First-principles data

formula	symmetry	measured	theory	remark	TO phonon at Γ [cm⁻¹]
Ruddlesden-Popper TiSr2O4	-	-	HSE06+D3	the highest polar mode's	577
BN	F-43m	zone-centre TO phonon 1065 cm⁻¹ (zincblende, polycrystal, polished compact, damped oscillator fit, infrared reflectivity)	LAK	-	1048
BaMnO3	P63mc	-	PBE	the highest polar mode's	645
M-type hexaferrite Fe12BaO19	-	-	r²SCAN+D3	D3 may have made this false; the highest polar mode's	666